Computed values

the bismuth iron aluminum oxide Bi2FeAlO6 (space group R3, #146) was studied in HSE03, where its theoretical largest E_g near the Fermi energy equals 2.813 eV, its theoretical occupied-unoccupied gap equals 2.813 eV and its largest atomic spin magnetic moment equals 4.187 μB.
Within vdW-DF-cx, Sc4InN5 (space group R-3m) is found to have a theoretical largest E_g near the Fermi energy of 0.449 eV and a theoretical occupied-unoccupied gap of 0.449 eV.
A neutral O vacancy (next to 2 Hf and 1 Sn) in Hf2TiSnO8 (space group Immm) (24-atom cell) was studied in DFT (PBE), where its theoretical largest E_g near the Fermi energy equals 1.047 eV and its theoretical occupied-unoccupied gap equals 1.047 eV.
Within r2SCAN+D3(BJ), spinel MgGa2O4 (space group Fd-3m) is found to have a theoretical largest E_g near the Fermi energy of 4.016 eV and a theoretical occupied-unoccupied gap of 4.016 eV.